Q: What does r2SCAN meta-GGA give for FeRh2Ir2 [Immm]?
A: The NN Ir–Ir separation is 2.62 Å, the shortest Fe–Ir distance is 2.65 Å and the NN Rh–Rh separation is 2.68 Å.

Q: What does r2SCAN meta-GGA give for LuRu4B4 [#142]?
A: The NN B–B separation is 1.79 Å, the shortest Ru–B distance is 2.12 Å and the shortest Lu–Ru distance is 2.88 Å.

Task: estimate the r2SCAN meta-GGA result for LaIn7 [#225].
Answer: NN In–In separation 3.37 Å and shortest La–In distance 3.37 Å

Q: What does r2SCAN meta-GGA give for HgBeO2 [I-42d]?
A: The shortest Be–O distance is 1.66 Å and the shortest Hg–O distance is 2.29 Å.

Task: estimate the r2SCAN meta-GGA result for Ag6AuIn [#123].
Answer: NN Ag–Ag separation 2.90 Å, shortest Ag–Au distance 2.90 Å and shortest Ag–In distance 2.94 Å

Q: What does r2SCAN meta-GGA give for Sc4RhIr3 [#139]?
A: The shortest Sc–Ir distance is 2.78 Å and the shortest Sc–Rh distance is 2.78 Å.

Q: What does r2SCAN meta-GGA give for Sc2TaAl9 [#123]?
A: The NN Al–Al separation is 2.82 Å, the shortest Ta–Al distance is 2.82 Å and the shortest Sc–Al distance is 2.86 Å.

Task: estimate the r2SCAN meta-GGA result for PdPtSi [#62].
Answer: shortest Pt–Si distance 2.34 Å and shortest Pd–Si distance 2.46 Å

Q: What does r2SCAN+U give for MnUF6·3H2O [#15]?
A: The shortest O–H distance is 0.97 Å, the shortest H–F distance is 1.70 Å, the shortest Mn–F distance is 2.08 Å and the shortest U–F distance is 2.24 Å.

Task: estimate the r2SCAN+rVV10 result for TlBiSnCl6 [#102].
Answer: shortest Bi–Cl distance 2.70 Å, shortest Sn–Cl distance 2.78 Å and shortest Tl–Cl distance 3.10 Å

Q: What does r2SCAN meta-GGA give for BiPaO4 [#141]?
A: The shortest Pa–O distance is 2.31 Å and the shortest Bi–O distance is 2.43 Å.

Q: What does r2SCAN meta-GGA give for Ca2RuAl3 [#194]?
A: The NN Al–Al separation is 2.65 Å, the shortest Ru–Al distance is 2.67 Å and the shortest Ca–Al distance is 3.15 Å.

Task: estimate the r2SCAN meta-GGA result for ScMgHfAg [#99].
Answer: shortest Mg–Ag distance 2.90 Å, shortest Sc–Ag distance 3.03 Å and shortest Sc–Hf distance 3.12 Å

Q: What does r2SCAN meta-GGA give for Mg3Ag3Zn2 [#71]?
A: The shortest Ag–Zn distance is 2.68 Å and the shortest Mg–Ag distance is 2.81 Å.

Q: What does r2SCAN meta-GGA give for RbTl2BiF6 [#14]?
A: The shortest Bi–F distance is 2.27 Å, the shortest Tl–F distance is 2.68 Å and the shortest Rb–F distance is 2.76 Å.

Task: estimate the r2SCAN meta-GGA result for Sc5ZrAl3 [#193].
Answer: shortest Sc–Al distance 2.82 Å, NN Sc–Sc separation 3.07 Å and NN Zr–Zr separation 3.07 Å